DFT results

- C₂N₂S₂Se in Pnma, external pressure of 1.5 GPa: N12 reciprocal of the direction-averaged inverse hole effective mass 2.107 m_0
- BeCdGeO4 in I-4: SevenNet-0+D3(BJ) (machine-learned potential) Voigt–Reuss–Hill shear modulus 41.58 GPa, Young's modulus (Voigt–Reuss–Hill average) 108.4 GPa, elastic modulus C11 172.0 GPa, elastic modulus C12 89.11 GPa, elastic modulus C13 69.54 GPa, elastic modulus C33 89.73 GPa
- Pb₃CdSnTe₅ (lead cadmium tin telluride) in R3m, (0001) biaxial strain, ε = +1.6%: DFT (r2SCAN) volume 33 Å³ per atom
- ScAgSe₂ (scandium silver selenide) in P3̄m1, (101̄0) in-plane biaxial strain of +2.25%, no out-of-plane cell relaxation: hybrid DFT (HSE06) mean NN distance 2.780 Å, min. Ag–1NN distance 2.932 Å, longest center-to-vertex distance in the Ag coordination polyhedron 2.954 Å
- C20H19NO4 in P-1, -3.6% biaxial strain in the (010) plane, other dimensions held: HSE06+D3(BJ) theoretical band gap 2.6 eV
- Mn2N in Pnnm, +1% biaxial strain in the (001) plane: WC net magnetization 1.5 μB per atom
- HfZr₇C₄O in R3m: DFT (r2SCAN) formation energy -1.2 eV/atom
- GaAl₂Sb₃ (gallium aluminum antimonide) in P3m1, ordered, space group P3m1, 33% unlike pairs: hybrid DFT (HSE06) volume 29 Å³ per atom
- Er-Zr-Co compound ErZrCo₂ in Fm3̄m, (110) biaxial strain, ε = +3%: DFT (PBEsol) (remark: doubtful) density of states within about 0.2 eV of the Fermi energy 1.933 states/eV per atom, Fermi velocity averaged over the Fermi surface 1.308 10⁵ m/s, near-EF spin polarization -65.36 %, energy relative to the unstrained structure 15.21 meV/atom
- KAgO₂ (potassium silver oxide) in Pmmm, (001) biaxial strain, ε = -1%: TASK theoretical band gap 1.3 eV
- Pb6S2SeTe3 in C2/m: rMGGAC median energy of optical transitions 3.014 eV
- YSeO₃F in P1̄: SevenNet-l3i5+D3(BJ) (machine-learned potential) lowest optical phonon frequency at Γ (imaginary shown as negative) 46.97 cm-1
- Ge₃Si₄C₃ in R3m, external pressure of 1.5 GPa: DFT (r2SCAN) lattice parameter along the a axis 3.416 Å, cell parameter along the c axis 43.93 Å, mass per unit volume 4.111 g/cm3, mean NN distance 1.985 Å, min. Ge–1NN distance 2.078 Å, longest center-to-vertex distance in the Ge coordination polyhedron 2.407 Å
- UAsS in P4/nmm: DFT (PBEsol) density of states within about 0.2 eV of the Fermi energy 1.641 states/eV per atom, near-EF spin polarization 78.24 %, Voigt–Reuss–Hill shear modulus 64.69 GPa, Young's modulus (Voigt–Reuss–Hill average) 162.5 GPa, elastic modulus C11 184.1 GPa, elastic modulus C12 131.1 GPa
- CsZn₂I₅ (cesium zinc iodide) in C2: PET-OMat-S (machine-learned potential) formation energy -1.0 eV/atom
- Nb2VMo in P4/mmm: HSE12s elastic modulus C44 -30.78 GPa
- La2Fe2SiGe3 in P1: DFT (PBEsol) volume 18 Å³ per atom
- CBrN in I4mm, external pressure of 4 GPa: PET-OMAD-S+D3(BJ) (machine-learned potential) volume 19 Å³ per atom
- Ti-Ru compound Ti₃Ru₄ in I4/mmm: DFT (r2SCAN) density of states within about 0.2 eV of the Fermi energy 1.023 states/eV per atom
- BaSrTe2 in P4/mmm: vdW-DF-C09 formation energy -1.9 eV/atom
- KLaTe4 in P4/nbm: DFT (PBEsol) elastic modulus C33 32.25 GPa, elastic modulus C44 11.15 GPa, ν (Hill average) 0.256, longitudinal wave speed cL in a polycrystal 2.930 km s⁻¹, transverse sound velocity vt of the polycrystalline aggregate 1.678 km s⁻¹, θD from elastic constants 169.8 K
- Ga₂Al₂AsSb₃ in Pmm2, Pm-type ordering: PET-OMAD-S (machine-learned potential) volume 27 Å³ per atom
- Ag₂ZnBr₂I₂ in P1: PET-OMat-S (machine-learned potential) Voigt–Reuss–Hill shear modulus 5.82 GPa, Young's modulus (Voigt–Reuss–Hill average) 15.16 GPa, ν (Hill average) 0.302, longitudinal wave speed cL in a polycrystal 2.076 km s⁻¹, transverse sound velocity vt of the polycrystalline aggregate 1.106 km s⁻¹, θD from elastic constants 112.9 K
- Ru-Cr-Ir compound RuCrIr₆ in P4/mmm: PET-OMat-S (machine-learned potential) (remark: not the ground state) volume 14 Å³ per atom
- Mn5CoSn6 in Immm: DFT (PBEsol) lattice parameter along the a axis 5.289 Å, cell parameter along the b axis 8.770 Å, cell parameter along the c axis 9.134 Å, mass per unit volume 8.200 g/cm3, mean NN distance 2.645 Å
- Ir-Au-Cu compound Ir₂AuCu₂₁ in P2/m: r2SCAN+rVV10 (remark: doubtful: it includes the strain energy of another functional's geometry) formation energy 0.1 eV/atom
- LaY2ScP4 in Imma, Imma order with 62% unlike pairs: PET-OMat-S (machine-learned potential) formation energy -1.5 eV/atom
- Mg₂GeSe₄ in Fd3̄m, (001) biaxial strain, ε = -0.75%: mBEEF volume 23 Å³ per atom
- CdTiN₂ (cadmium titanium nitride) in P3m1: DFT (r2SCAN) reciprocal of the direction-averaged inverse hole effective mass 0.402 m_0
- Mn-Ir-Al compound MnIr₅Al₄ in P4/mmm: DFT (PBEsol) net magnetization 0.4 μB per atom
- HfTi₃Ge₄ (hafnium titanium germanide) in Pmmm, with the lattice vectors of HfTi₃Si₄: DFT (PBEsol) density of states within about 0.2 eV of the Fermi energy 0.476 states/eV per atom
- Al2TeSe in P63mc: DFT (LDA) reciprocal of the direction-averaged inverse hole effective mass 0.306 m_0